Simulation summary

ScMnS3 in Pnma | DFT-r2SCAN | ρ: 3.604 g/cm³ | mean nearest-neighbor separation: 2.413 Å | unit-cell parameter a: 6.639 Å | cell parameter along the b axis: 8.999 Å | cell parameter along the c axis: 6.048 Å | avg. 1NN shell distance (S site): 2.520 Å
CaAuAg3 in I4mm, on the lattice of CaAuCd3 | DFT-PBEsol | C33: 73.33 GPa | C44: 15.75 GPa | Poisson's ratio ν_H in the Hill approximation: 0.337 | polycrystalline longitudinal sound velocity: 2.696 km/s | v_t (polycrystal): 1.338 km/s | Debye temperature from elastic wave velocities: 156.7 K
CdBa2P2 in No. 36 | PET-MAD-S 1.6 (machine-learned potential) | VRH shear modulus G: 24.60 GPa | Hill-averaged Young's modulus: 61.74 GPa | Poisson's ratio ν_H in the Hill approximation: 0.255 | polycrystalline longitudinal sound velocity: 3.921 km/s | v_t (polycrystal): 2.249 km/s | Debye temperature from elastic wave velocities: 237.6 K
BeCu2GeS4 in Fmm2 | DFT-HSE06 | cell volume per atom: 17.3 Å3/atom
Ir2B3 in No. 194 | DFT-HSE06 (remark: without LO-TO splitting) | highest optical phonon frequency at Γ: 688 1/cm
Ti7C2N5 in No. 12, pressurized to 8 GPa | MACE-MPA-0 (machine-learned potential) | cell volume per atom: 9.5 Å3/atom
HgSn3S4 in No. 215 | DFT-HSE06 (remark: doubtful: the gap is so narrow that the bands may be crossed or inverted) | theoretical smallest valence-to-conduction band gap at the same k-point: 1.218 eV
RbErS2 in R-3m, at 6 GPa | DFT-PBEsol | largest local spin magnetic moment μ_spin: 2.726 Bohr magnetons
AlNiPt2Co2 in No. 12 | EAM (force field) | lowest optical phonon frequency at Γ (imaginary shown as negative): 80.78 1/cm
MnCd4S4Se in No. 82, FM ordering | DFT-PBEsol | C33: 73.25 GPa | C44: 24.42 GPa | largest local spin magnetic moment μ_spin: 4.072 Bohr magnetons | Poisson's ratio ν_H in the Hill approximation: 0.374 | polycrystalline longitudinal sound velocity: 4.144 km/s | v_t (polycrystal): 1.858 km/s
PdPtCo2 in No. 123, under uniaxial strain of +1% in the [001] direction | DFT-PBEsol | cell volume per atom: 12.9 Å3/atom
Ba2GeO4 (barium orthogermanate) in No. 40 | DFT-r2SCAN | ρ: 5.436 g/cm³ | mean nearest-neighbor separation: 1.995 Å | unit-cell parameter a: 8.200 Å | cell parameter along the b axis: 10.07 Å | cell parameter along the c axis: 6.089 Å [experiment: Ba2GeO4 (orthorhombic, Pnma): density 5.71 g/cm³]
InMn2Ta in No. 123, ferromagnetic (110) sheets with alternating magnetization | DFT-r2SCAN | total magnetic moment per atom: 0.00 Bohr magnetons per atom
ZnN6 in No. 5 | DFT-PBEsol | cell volume per atom: 14.0 Å3/atom
In6Zr in No. 225 | DFT-HSE06 | density of states N(E) averaged over approximately E_F ± 0.2 eV: 0.437 states/eV per atom
Zr5S4Se6 in C2/m | rev-vdW-DF2 (remark: doubtful) | average electron effective mass: 0.50 m_0
InPd in No. 221, +1.5% biaxial strain parallel to (111) | LAK (remark: doubtful) | total energy per atom referenced to zero strain: 3.125 meV/atom
SrCuS2 in Cmcm | N12 (remark: doubtful: it includes the strain energy of another functional's geometry) | formation energy: -1.00 eV/atom
Ni6CoMn in No. 25 | TPSS | theoretical band-gap energy: 0.00 eV
InSr in No. 194 | DFT-PBEsol | bulk elastic modulus: 21 GPa
Ga2Co in No. 123 | DFT-HSE06 | density of states N(E) averaged over approximately E_F ± 0.2 eV: 0.345 states/eV per atom | Fermi-surface average of v_F: 8.455 10⁵ m/s
C10H8Cl2F2N2Pt in No. 2, pressurized to 0.5 GPa | HISS | average electron effective mass: 2.46 m_0
Sc2MgN in No. 194, -1.5% biaxial strain parallel to (0001) | DFT-r2SCAN | density of states N(E) averaged over approximately E_F ± 0.2 eV: 0.945 states/eV per atom | total energy per atom referenced to zero strain: 6.150 meV/atom | direction-averaged in-plane stress σ_ip (positive for tension): -3.599 GPa
SnBa in No. 123 | DFT-r2SCAN | formation energy: -0.66 eV/atom